Relaxed structures from a DFT study of MoF6 adsorbed on fluorinated anatase TiO2(101), with 5.2 terminal F and 5.2 bridging F per nm²

They can include metastable forms and reference structures, such as a clean host or a free molecule. Learned potentials proposed many of the starting structures, and made any amorphous part.

A slab (F30MoO84Ti48), relaxed in r2SCAN+rVV10 with the first 42 atoms held:
163
Lattice="11.3252 0 0 0 10.2475 0 0 0 36" pbc="T T F"
F 3.767 3.546 5.002
F 7.538 3.544 5.002
F 11.314 3.545 5
F 1.879 8.669 5.002
F 5.65 8.667 5.001
F 9.429 8.669 5.001
F 3.764 1.224 6.089
F 7.542 1.224 6.09
F 11.317 1.224 6.089
F 1.877 6.347 6.089
F 5.652 6.347 6.089
F 9.429 6.348 6.089
Ti 3.766 3.128 6.697
Ti 7.542 3.128 6.697
Ti 11.317 3.127 6.695
Ti 1.878 8.25 6.697
Ti 5.652 8.25 6.696
Ti 9.428 8.251 6.696
O 1.878 3.411 6.979
O 5.653 3.412 6.982
O 9.428 3.411 6.98
O 3.765 8.535 6.982
O 7.541 8.535 6.98
O 11.316 8.536 6.98
O 3.765 4.921 7.495
O 7.541 4.921 7.494
O 11.316 4.92 7.494
O 1.878 10.044 7.495
O 5.653 10.044 7.493
O 9.428 10.045 7.494
Ti 3.766 0.142 7.724
Ti 7.541 0.141 7.724
Ti 11.317 0.142 7.724
Ti 1.879 5.265 7.725
Ti 5.654 5.265 7.725
Ti 9.43 5.266 7.725
O 3.767 1.957 8.402
O 7.542 1.957 8.403
O 11.316 1.958 8.403
O 1.879 7.081 8.402
O 5.655 7.081 8.403
O 9.43 7.081 8.403
O 1.878 4.924 9.568
O 5.654 4.924 9.568
O 9.429 4.924 9.568
O 3.767 10.049 9.567
O 7.541 10.048 9.567
O 11.316 10.049 9.567
Ti 3.767 1.676 10.264
Ti 7.542 1.676 10.264
Ti 11.317 1.677 10.264
Ti 1.88 6.799 10.265
Ti 5.654 6.799 10.265
Ti 9.429 6.799 10.265
O 1.879 2.019 10.468
O 5.654 2.019 10.468
O 9.429 2.019 10.469
O 3.767 7.142 10.468
O 7.542 7.142 10.469
O 11.317 7.142 10.469
O 3.767 3.509 11.025
O 7.542 3.509 11.026
O 11.317 3.509 11.026
O 1.879 8.632 11.023
O 5.654 8.632 11.024
O 9.429 8.632 11.023
Ti 1.879 3.854 11.222
Ti 5.654 3.855 11.223
Ti 9.429 3.854 11.222
Ti 3.767 8.979 11.221
Ti 7.542 8.978 11.221
Ti 11.317 8.978 11.219
O 3.767 0.589 11.907
O 7.541 0.588 11.907
O 11.317 0.589 11.905
O 1.88 5.712 11.907
O 5.654 5.712 11.908
O 9.429 5.712 11.907
O 1.88 3.554 13.095
O 5.654 3.555 13.096
O 9.429 3.554 13.096
O 3.768 8.679 13.094
O 7.542 8.679 13.095
O 11.317 8.679 13.091
Ti 3.767 0.286 13.774
Ti 7.542 0.286 13.774
Ti 11.317 0.288 13.771
Ti 1.881 5.409 13.775
Ti 5.654 5.409 13.776
Ti 9.428 5.409 13.775
O 1.88 0.635 13.976
O 5.654 0.635 13.977
O 9.429 0.634 13.976
O 3.767 5.756 13.978
O 7.542 5.756 13.978
O 11.317 5.756 13.976
O 3.767 2.121 14.54
O 7.542 2.121 14.54
O 11.317 2.121 14.538
O 1.88 7.245 14.534
O 5.654 7.245 14.537
O 9.429 7.245 14.535
Ti 1.88 2.458 14.75
Ti 9.429 2.458 14.75
Ti 3.767 7.582 14.749
Ti 7.542 7.582 14.749
Ti 11.317 7.581 14.743
Ti 5.654 2.459 14.751
O 1.88 4.346 15.432
O 5.654 4.347 15.433
O 9.428 4.346 15.432
O 3.768 9.47 15.43
O 7.54 9.47 15.43
O 11.317 9.471 15.424
O 1.879 2.189 16.61
O 5.655 2.191 16.612
O 9.43 2.189 16.611
O 3.767 7.313 16.61
O 7.542 7.313 16.61
O 11.318 7.312 16.601
Ti 1.881 4.032 17.262
Ti 5.654 4.034 17.265
Ti 9.428 4.031 17.263
Ti 3.767 9.156 17.261
Ti 7.542 9.156 17.261
Ti 11.317 9.161 17.253
O 3.767 4.365 17.517
O 7.542 4.364 17.518
O 11.317 4.364 17.513
O 1.88 9.49 17.509
O 5.654 9.489 17.513
O 9.429 9.491 17.506
O 3.767 0.755 18.03
O 7.542 0.754 18.034
O 11.317 0.752 18.035
O 1.879 5.878 18.03
O 5.654 5.878 18.038
O 9.429 5.878 18.029
Ti 1.881 1.032 18.329
Ti 5.654 1.033 18.329
Ti 9.428 1.031 18.33
Ti 3.765 6.159 18.332
Ti 7.543 6.159 18.332
Ti 11.317 6.158 18.319
F 1.878 2.935 18.91
F 5.654 2.937 18.91
F 9.431 2.934 18.911
F 3.767 8.062 18.909
F 7.543 8.062 18.909
F 11.313 8.064 18.887
F 1.889 0.601 20.021
F 5.653 0.609 20.022
F 9.426 0.597 20.022
F 3.76 5.735 20.025
F 7.549 5.735 20.025
F 11.318 5.741 20.017
F 1.34 8.068 21.244
F 10.05 8.052 21.304
F 0.035 10.123 22.111
Mo 0.059 8.345 22.527
F 0.081 6.561 22.922
F 1.373 8.643 23.762
F 10.124 8.623 23.822

A slab (F30MoO84Ti48), relaxed in r2SCAN+rVV10 with the first 42 atoms held:
163
Lattice="11.3252 0 0 0 10.2475 0 0 0 36" pbc="T T F"
F 3.767 3.546 5.002
F 7.538 3.544 5.002
F 11.314 3.545 5
F 1.879 8.669 5.002
F 5.65 8.667 5.001
F 9.429 8.669 5.001
F 3.764 1.224 6.089
F 7.542 1.224 6.09
F 11.317 1.224 6.089
F 1.877 6.347 6.089
F 5.652 6.347 6.089
F 9.429 6.348 6.089
Ti 3.766 3.128 6.697
Ti 7.542 3.128 6.697
Ti 11.317 3.127 6.695
Ti 1.878 8.25 6.697
Ti 5.652 8.25 6.696
Ti 9.428 8.251 6.696
O 1.878 3.411 6.979
O 5.653 3.412 6.982
O 9.428 3.411 6.98
O 3.765 8.535 6.982
O 7.541 8.535 6.98
O 11.316 8.536 6.98
O 3.765 4.921 7.495
O 7.541 4.921 7.494
O 11.316 4.92 7.494
O 1.878 10.044 7.495
O 5.653 10.044 7.493
O 9.428 10.045 7.494
Ti 3.766 0.142 7.724
Ti 7.541 0.141 7.724
Ti 11.317 0.142 7.724
Ti 1.879 5.265 7.725
Ti 5.654 5.265 7.725
Ti 9.43 5.266 7.725
O 3.767 1.957 8.402
O 7.542 1.957 8.403
O 11.316 1.958 8.403
O 1.879 7.081 8.402
O 5.655 7.081 8.403
O 9.43 7.081 8.403
O 1.878 4.925 9.567
O 5.654 4.925 9.568
O 9.429 4.925 9.568
O 3.767 10.049 9.567
O 7.54 10.048 9.568
O 11.316 10.049 9.567
Ti 3.767 1.676 10.264
Ti 7.541 1.675 10.264
Ti 11.316 1.676 10.264
Ti 1.879 6.8 10.265
Ti 5.654 6.8 10.265
Ti 9.429 6.8 10.265
O 1.879 2.019 10.468
O 5.654 2.019 10.469
O 9.428 2.019 10.469
O 3.766 7.144 10.468
O 7.541 7.143 10.468
O 11.316 7.143 10.468
O 3.766 3.509 11.023
O 7.541 3.508 11.025
O 11.316 3.509 11.023
O 1.879 8.633 11.025
O 5.654 8.632 11.026
O 9.429 8.633 11.026
Ti 1.879 3.854 11.22
Ti 5.654 3.855 11.221
Ti 9.428 3.854 11.222
Ti 3.766 8.979 11.221
Ti 7.541 8.979 11.223
Ti 11.316 8.979 11.222
O 3.767 0.589 11.907
O 7.541 0.587 11.907
O 11.316 0.589 11.907
O 1.879 5.712 11.905
O 5.655 5.713 11.907
O 9.428 5.713 11.907
O 1.879 3.554 13.092
O 5.652 3.556 13.094
O 9.43 3.556 13.094
O 3.766 8.679 13.095
O 7.541 8.678 13.097
O 11.316 8.679 13.095
Ti 3.766 0.286 13.775
Ti 7.541 0.284 13.775
Ti 11.316 0.286 13.775
Ti 1.878 5.412 13.773
Ti 5.654 5.41 13.774
Ti 9.428 5.41 13.774
O 1.879 0.635 13.976
O 5.654 0.632 13.978
O 9.428 0.632 13.978
O 3.767 5.759 13.976
O 7.541 5.76 13.977
O 11.315 5.759 13.975
O 3.768 2.121 14.54
O 7.541 2.122 14.527
O 11.315 2.121 14.54
O 1.878 7.245 14.538
O 5.654 7.245 14.54
O 9.428 7.245 14.54
Ti 1.878 2.46 14.745
Ti 5.656 2.458 14.748
Ti 9.426 2.458 14.748
Ti 3.767 7.583 14.748
Ti 11.316 7.583 14.749
Ti 7.541 7.583 14.753
O 1.878 4.348 15.423
O 5.658 4.346 15.43
O 9.424 4.346 15.43
O 3.766 9.47 15.43
O 7.541 9.471 15.435
O 11.316 9.47 15.43
O 1.878 2.195 16.607
O 5.671 2.188 16.607
O 9.412 2.188 16.607
O 3.766 7.314 16.609
O 7.541 7.313 16.614
O 11.316 7.314 16.609
Ti 1.878 4.038 17.255
Ti 5.652 4.033 17.261
Ti 9.43 4.034 17.261
Ti 3.765 9.158 17.261
Ti 7.541 9.154 17.266
Ti 11.316 9.159 17.261
O 7.541 4.346 17.539
O 3.762 4.38 17.492
O 11.319 4.38 17.492
O 1.878 9.487 17.514
O 5.654 9.491 17.515
O 9.427 9.491 17.516
O 3.764 0.755 18.02
O 11.318 0.755 18.021
O 1.878 5.883 18.04
O 5.658 5.876 18.03
O 9.424 5.876 18.03
O 7.541 0.756 18.05
Ti 1.878 1.038 18.322
Ti 5.652 1.036 18.327
Ti 9.43 1.036 18.328
Ti 3.765 6.16 18.325
Ti 7.541 6.151 18.338
Ti 11.316 6.16 18.324
F 1.878 2.944 18.902
F 5.56 2.938 18.898
F 9.52 2.939 18.897
F 3.769 8.062 18.908
F 7.54 8.057 18.914
F 11.313 8.062 18.908
F 1.879 0.62 20.016
F 5.631 0.609 20.023
F 9.45 0.612 20.024
F 3.777 5.728 20.016
F 7.541 5.731 20.033
F 11.304 5.728 20.016
F 7.537 2.673 20.667
F 7.538 0.644 22.287
F 5.702 2.461 22.463
Mo 7.53 2.458 22.494
F 9.358 2.475 22.477
F 7.522 4.274 22.701
F 7.524 2.25 24.307

A slab (F30MoO84Ti48), relaxed in r2SCAN+rVV10 with the first 42 atoms held:
163
Lattice="11.3252 0 0 0 10.2475 0 0 0 36" pbc="T T F"
F 3.767 3.546 5.002
F 7.538 3.544 5.002
F 11.314 3.545 5
F 1.879 8.669 5.002
F 5.65 8.667 5.001
F 9.429 8.669 5.001
F 3.764 1.224 6.089
F 7.542 1.224 6.09
F 11.317 1.224 6.089
F 1.877 6.347 6.089
F 5.652 6.347 6.089
F 9.429 6.348 6.089
Ti 3.766 3.128 6.697
Ti 7.542 3.128 6.697
Ti 11.317 3.127 6.695
Ti 1.878 8.25 6.697
Ti 5.652 8.25 6.696
Ti 9.428 8.251 6.696
O 1.878 3.411 6.979
O 5.653 3.412 6.982
O 9.428 3.411 6.98
O 3.765 8.535 6.982
O 7.541 8.535 6.98
O 11.316 8.536 6.98
O 3.765 4.921 7.495
O 7.541 4.921 7.494
O 11.316 4.92 7.494
O 1.878 10.044 7.495
O 5.653 10.044 7.493
O 9.428 10.045 7.494
Ti 3.766 0.142 7.724
Ti 7.541 0.141 7.724
Ti 11.317 0.142 7.724
Ti 1.879 5.265 7.725
Ti 5.654 5.265 7.725
Ti 9.43 5.266 7.725
O 3.767 1.957 8.402
O 7.542 1.957 8.403
O 11.316 1.958 8.403
O 1.879 7.081 8.402
O 5.655 7.081 8.403
O 9.43 7.081 8.403
O 1.878 4.925 9.568
O 5.653 4.925 9.568
O 9.429 4.925 9.567
O 3.766 10.049 9.567
O 7.54 10.048 9.567
O 11.316 10.049 9.567
Ti 3.766 1.676 10.265
Ti 7.541 1.676 10.264
Ti 11.316 1.676 10.264
Ti 1.879 6.8 10.265
Ti 5.654 6.8 10.265
Ti 9.429 6.8 10.265
O 1.879 2.019 10.468
O 5.654 2.019 10.469
O 9.429 2.019 10.469
O 3.766 7.143 10.467
O 7.541 7.143 10.468
O 11.317 7.143 10.468
O 3.766 3.509 11.025
O 7.541 3.509 11.024
O 11.317 3.509 11.025
O 1.879 8.633 11.024
O 5.654 8.632 11.025
O 9.429 8.633 11.025
Ti 1.879 3.855 11.222
Ti 5.654 3.854 11.222
Ti 9.429 3.854 11.221
Ti 3.766 8.979 11.221
Ti 7.541 8.979 11.221
Ti 11.316 8.979 11.221
O 3.766 0.588 11.906
O 7.541 0.589 11.906
O 11.317 0.589 11.907
O 1.88 5.713 11.907
O 5.653 5.713 11.907
O 9.429 5.712 11.906
O 1.878 3.556 13.096
O 5.655 3.555 13.095
O 9.429 3.554 13.094
O 3.766 8.678 13.095
O 7.541 8.679 13.094
O 11.317 8.679 13.094
Ti 3.767 0.286 13.774
Ti 7.541 0.287 13.774
Ti 11.317 0.287 13.774
Ti 1.879 5.41 13.775
Ti 5.654 5.409 13.774
Ti 9.429 5.411 13.774
O 1.879 0.633 13.978
O 5.654 0.633 13.976
O 9.429 0.636 13.975
O 3.766 5.759 13.978
O 7.541 5.758 13.977
O 11.317 5.758 13.976
O 3.766 2.122 14.532
O 7.541 2.121 14.54
O 11.318 2.121 14.54
O 1.879 7.246 14.539
O 5.654 7.245 14.539
O 9.429 7.245 14.537
Ti 1.88 2.459 14.749
Ti 9.429 2.46 14.747
Ti 3.767 7.584 14.748
Ti 7.541 7.583 14.747
Ti 11.316 7.583 14.748
Ti 5.653 2.457 14.75
O 1.881 4.347 15.432
O 5.651 4.345 15.431
O 9.43 4.347 15.427
O 3.768 9.471 15.431
O 7.542 9.471 15.429
O 11.314 9.47 15.428
O 1.891 2.189 16.609
O 5.643 2.187 16.609
O 9.428 2.193 16.608
O 3.766 7.314 16.611
O 7.542 7.315 16.608
O 11.317 7.314 16.608
Ti 1.877 4.031 17.263
Ti 5.655 4.03 17.261
Ti 9.429 4.036 17.259
Ti 3.768 9.158 17.263
Ti 7.541 9.159 17.26
Ti 11.315 9.158 17.26
O 3.766 4.352 17.532
O 7.543 4.37 17.502
O 11.315 4.372 17.504
O 1.88 9.492 17.507
O 5.653 9.492 17.513
O 9.428 9.487 17.514
O 7.542 0.756 18.025
O 11.314 0.755 18.02
O 1.881 5.875 18.035
O 5.653 5.877 18.021
O 9.428 5.881 18.032
O 3.767 0.754 18.05
Ti 1.877 1.032 18.328
Ti 5.655 1.033 18.338
Ti 9.428 1.036 18.323
Ti 3.768 6.157 18.322
Ti 7.541 6.159 18.323
Ti 11.316 6.159 18.326
F 1.823 2.933 18.907
F 5.707 2.935 18.906
F 9.43 2.941 18.905
F 3.764 8.062 18.908
F 7.538 8.062 18.907
F 11.322 8.064 18.906
F 1.85 0.587 20.017
F 5.682 0.591 20.026
F 9.431 0.617 20.017
F 3.785 5.745 20.021
F 7.531 5.73 20.015
F 11.31 5.737 20.019
F 3.755 2.578 20.823
F 2.033 4.276 21.697
F 4.534 4.444 22.433
Mo 3.24 3.156 22.491
F 1.959 1.856 22.572
F 4.432 1.993 23.246
F 2.737 3.76 24.14

A slab (F30MoO84Ti48), relaxed in r2SCAN+rVV10 with the first 42 atoms held:
163
Lattice="11.3252 0 0 0 10.2475 0 0 0 36" pbc="T T F"
F 3.767 3.546 5.002
F 7.538 3.544 5.002
F 11.314 3.545 5
F 1.879 8.669 5.002
F 5.65 8.667 5.001
F 9.429 8.669 5.001
F 3.764 1.224 6.089
F 7.542 1.224 6.09
F 11.317 1.224 6.089
F 1.877 6.347 6.089
F 5.652 6.347 6.089
F 9.429 6.348 6.089
Ti 3.766 3.128 6.697
Ti 7.542 3.128 6.697
Ti 11.317 3.127 6.695
Ti 1.878 8.25 6.697
Ti 5.652 8.25 6.696
Ti 9.428 8.251 6.696
O 1.878 3.411 6.979
O 5.653 3.412 6.982
O 9.428 3.411 6.98
O 3.765 8.535 6.982
O 7.541 8.535 6.98
O 11.316 8.536 6.98
O 3.765 4.921 7.495
O 7.541 4.921 7.494
O 11.316 4.92 7.494
O 1.878 10.044 7.495
O 5.653 10.044 7.493
O 9.428 10.045 7.494
Ti 3.766 0.142 7.724
Ti 7.541 0.141 7.724
Ti 11.317 0.142 7.724
Ti 1.879 5.265 7.725
Ti 5.654 5.265 7.725
Ti 9.43 5.266 7.725
O 3.767 1.957 8.402
O 7.542 1.957 8.403
O 11.316 1.958 8.403
O 1.879 7.081 8.402
O 5.655 7.081 8.403
O 9.43 7.081 8.403
O 1.878 4.925 9.568
O 5.653 4.925 9.567
O 9.429 4.925 9.568
O 3.766 10.049 9.568
O 7.541 10.048 9.568
O 11.316 10.049 9.568
Ti 3.766 1.676 10.265
Ti 7.542 1.676 10.264
Ti 11.316 1.675 10.264
Ti 1.879 6.8 10.265
Ti 5.654 6.8 10.265
Ti 9.429 6.8 10.265
O 1.879 2.019 10.468
O 5.654 2.019 10.468
O 9.429 2.019 10.469
O 3.766 7.144 10.468
O 7.542 7.143 10.468
O 11.317 7.143 10.468
O 3.766 3.509 11.023
O 7.542 3.509 11.023
O 11.316 3.508 11.025
O 1.879 8.633 11.025
O 5.654 8.633 11.026
O 9.429 8.633 11.026
Ti 1.879 3.855 11.222
Ti 5.654 3.854 11.22
Ti 9.429 3.855 11.222
Ti 3.766 8.979 11.222
Ti 7.542 8.979 11.222
Ti 11.317 8.979 11.223
O 3.766 0.589 11.907
O 7.542 0.589 11.907
O 11.317 0.587 11.907
O 1.878 5.713 11.907
O 5.654 5.712 11.906
O 9.43 5.713 11.907
O 1.88 3.556 13.094
O 5.654 3.554 13.092
O 9.428 3.556 13.094
O 3.766 8.679 13.095
O 7.542 8.679 13.095
O 11.317 8.678 13.097
Ti 3.766 0.287 13.775
Ti 7.542 0.286 13.775
Ti 11.317 0.284 13.775
Ti 1.879 5.411 13.774
Ti 5.654 5.412 13.773
Ti 9.43 5.41 13.774
O 1.879 0.632 13.978
O 5.654 0.635 13.976
O 9.429 0.632 13.978
O 3.766 5.759 13.976
O 7.542 5.759 13.976
O 11.317 5.76 13.977
O 3.765 2.121 14.54
O 7.543 2.121 14.54
O 11.317 2.122 14.527
O 1.879 7.245 14.541
O 5.654 7.245 14.538
O 9.43 7.245 14.541
Ti 1.877 2.458 14.748
Ti 5.654 2.46 14.745
Ti 9.431 2.458 14.748
Ti 3.766 7.583 14.749
Ti 7.542 7.583 14.749
Ti 11.317 7.583 14.754
O 1.875 4.346 15.43
O 5.654 4.348 15.424
O 9.434 4.346 15.43
O 3.767 9.47 15.43
O 7.542 9.47 15.43
O 11.317 9.471 15.435
O 1.861 2.188 16.607
O 5.654 2.195 16.607
O 9.447 2.188 16.607
O 3.766 7.315 16.609
O 7.542 7.315 16.61
O 11.317 7.313 16.615
Ti 1.881 4.034 17.261
Ti 5.654 4.038 17.256
Ti 9.428 4.034 17.261
Ti 3.767 9.158 17.261
Ti 7.541 9.158 17.262
Ti 11.317 9.154 17.267
O 11.317 4.346 17.54
O 3.77 4.38 17.492
O 7.538 4.38 17.492
O 1.878 9.491 17.515
O 5.654 9.487 17.515
O 9.43 9.491 17.516
O 3.769 0.755 18.02
O 7.54 0.755 18.021
O 1.875 5.876 18.03
O 5.654 5.883 18.041
O 9.434 5.876 18.03
O 11.317 0.756 18.05
Ti 1.881 1.036 18.327
Ti 5.654 1.038 18.322
Ti 9.428 1.037 18.328
Ti 3.767 6.16 18.325
Ti 7.542 6.16 18.325
Ti 11.317 6.151 18.338
F 1.972 2.939 18.898
F 5.654 2.945 18.902
F 9.336 2.939 18.898
F 3.763 8.062 18.909
F 7.545 8.062 18.909
F 11.317 8.057 18.914
F 1.901 0.611 20.023
F 5.654 0.621 20.016
F 9.408 0.612 20.024
F 3.755 5.727 20.017
F 7.553 5.728 20.017
F 11.317 5.73 20.033
F 11.318 2.683 20.666
F 11.324 0.651 22.28
Mo 0.003 2.465 22.492
F 1.831 2.471 22.458
F 9.501 2.478 22.479
F 0.009 4.28 22.706
F 0.014 2.25 24.306
